DFT results

formula; space group; case; functional; result
Si3As2Se8; Pccm; -; DFT (r2SCAN); reflectance difference between polarizations at 633 nm 60 points
TaSr2O4; I4/mmm; -; DFT (r2SCAN); "reflectance difference between polarizations at 633 nm 23 points; ⟨ε_2^inter⟩ (λ = 800–2500 nm) 4.0; spectrally averaged (700–1350 nm) volume-normalised absorption of a small nanosphere in water 30.0 μm² per μm³; spectrally averaged (400–700 nm) volume-normalised absorption of a small nanosphere in water 8.0 μm² per μm³"
Sr4V3O10; I4/mmm; -; DFT (r2SCAN); "reflectance difference between polarizations at 633 nm 3 points; ⟨ε_2^inter⟩ (λ = 800–2500 nm) 3.9; spectrally averaged (700–1350 nm) volume-normalised absorption of a small nanosphere in water 18.8 μm² per μm³; spectrally averaged (400–700 nm) volume-normalised absorption of a small nanosphere in water 2.6 μm² per μm³"
NbLi4O4; P2/c; wavelength: 633, thickness: 10; DFT (r2SCAN); "reflectance difference between polarizations at 633 nm 12 points; spectrally averaged (400–700 nm) volume-normalised absorption of a small nanosphere in water 3.4 μm² per μm³; spectrally averaged (700–1350 nm) volume-normalised absorption of a small nanosphere in water 27.3 μm² per μm³; ⟨ε_2^inter⟩ (λ = 800–2500 nm) 8.1"
ZrSc11O16; I4/mmm; -; DFT (r2SCAN); "reflectance difference between polarizations at 633 nm 2 points; ⟨ε_2^inter⟩ (λ = 800–2500 nm) 19.2; spectrally averaged (700–1350 nm) volume-normalised absorption of a small nanosphere in water 26.2 μm² per μm³; spectrally averaged (400–700 nm) volume-normalised absorption of a small nanosphere in water 33.5 μm² per μm³"
SrLiO; P4/nmm; wavelength: 633, thickness: 10; DFT (PBEsol); "reflectance difference between polarizations at 633 nm 20 points; a* − b* -8.0"